Within DFT-LDA, Ga<sub>2</sub>InPAs<sub>2</sub> (Imm2) (remark: doubtful: it includes the strain energy of another functional's geometry) is found to have an energy of mixing ΔE<sub>mix</sub> (reference states: Ga<sub>3</sub>PAs<sub>2</sub> and In<sub>3</sub>PAs<sub>2</sub>, both in space group Imm2) of 4.480 meV atom⁻¹.